DFT results

When the coincidence interface of B20 CoSi(001) with Ti-terminated TiN(111) (matched at 6:15 surface cells, rotated by 0°, TiN strained by 1.5% and -2.4%) is calculated with DFT (r2SCAN) (remark: an idealized interface; the interface was relaxed in a higher electronic state), the nearest-neighbor Co-N distance across the interface is 3.25 Å, the nearest-neighbor Co-Ti distance across the interface is 2.31 Å, the nearest-neighbor Si-N distance across the interface is 3.25 Å and the nearest-neighbor Si-Ti distance across the interface is 2.39 Å.